At the r2SCAN level, the (110) surface plane of MnNiSn in F-43m (film thickness 8.2 Å) shows a magnetic moment per atom of 1.40 Bohr magnetons per atom.
According to r2SCAN, HfCoPt2 in I4/mmm has a magnetic moment per atom of 0.43 Bohr magnetons per atom.
According to PBEsol, the (110) surface plane of Ti2Co in I4/mmm (film thickness 10.4 Å) has a magnetic moment per atom of 0.02 Bohr magnetons per atom.
At the GAM level, H2V2O5 in C2/m shows a magnetic moment per atom of 0.22 Bohr magnetons per atom.
According to HISS, Ba2LaRuS5O in I4mm (remark: not the ground state) has a magnetic moment per atom of 0.30 Bohr magnetons per atom.
At the HISS level, a film, in (100) orientation, of copper(II) niobate (CuNb2O6) (thickness: approx. 11 Å, indexing: ordered cell) (remark: not the ground state) shows a magnetic moment per atom of 0.11 Bohr magnetons per atom.
At the HSE06 level, Fe2Ni3Al3 in Amm2 shows a magnetic moment per atom of 0.82 Bohr magnetons per atom.
At the HSE06 level, VSnPt2Se8 in C2/m shows a magnetic moment per atom of 0.16 Bohr magnetons per atom.
According to r2SCAN, the (100) surface plane of Co2PtPd in P4/nmm (film thickness 8.0 Å) has a magnetic moment per atom of 1.20 Bohr magnetons per atom.
According to HSE06, the (110) surface of Cs2MnCl6 in Fm-3m (3.6 Å film) has a magnetic moment per atom of 0.33 Bohr magnetons per atom.
According to MS1, CoPt in P4/nmm has a magnetic moment per atom of 1.14 Bohr magnetons per atom. Measurements on CoPt (tetragonal, P4/mmm) find a saturation moment per atom of 1.18 μB (low temperature).
At the r2SCAN level, the (110) surface plane of Fe6Co in I4/mmm (film thickness 7.9 Å) shows a magnetic moment per atom of 2.63 Bohr magnetons per atom.
At the HSE06 level, GdLuO3 in Pnma shows a magnetic moment per atom of 1.40 Bohr magnetons per atom.
At the HSE06+D3 level, MgVI4 in P2/m shows a magnetic moment per atom of 0.50 Bohr magnetons per atom.
At the PBEsol level, Hf2ZrCrN4 in Pmmm shows a magnetic moment per atom of 0.30 Bohr magnetons per atom.
According to r2SCAN, the (101) surface of MnAl in I41/amd (13.2 Å film) has a magnetic moment per atom of 1.55 Bohr magnetons per atom.
According to r2SCAN, KFeCl4 in P21/c has a magnetic moment per atom of 0.83 Bohr magnetons per atom.
At the HSE06 level, the (100) surface plane of tetragonal Heusler Rh2CoSb (film thickness 5.9 Å) shows a magnetic moment per atom of 0.59 Bohr magnetons per atom.
At the r2SCAN level, the (11-20) surface plane of Co2Pd2Ni in R3m (film thickness 6.5 Å) shows a magnetic moment per atom of 1.05 Bohr magnetons per atom.
At the HSE12s level, the (010) surface plane of MnFeGe in Pmmn (film thickness 5.7 Å) shows a magnetic moment per atom of 2.42 Bohr magnetons per atom.
At the HSE06 level, a film, in (10-10) orientation, of MgIr2Sn2 (around 12 Å in thickness, indices relative to the ordered structure's axes, outermost Ir exchanged for Co) shows a magnetic moment per atom of 0.25 Bohr magnetons per atom.
At the PBEsol level, the (110) surface plane of Rb2CoO3 in Cmce (film thickness 7.8 Å) (remark: not the ground state) shows a magnetic moment per atom of 0.50 Bohr magnetons per atom.
At the HISS level, a film, in (110) orientation, of MgMnRhPt (approx. thickness 9 Å, Cd instead of the outermost Mg) shows a magnetic moment per atom of 1.29 Bohr magnetons per atom.
According to HSE06, Fe6InGaB in P-6 has a magnetic moment per atom of 1.84 Bohr magnetons per atom.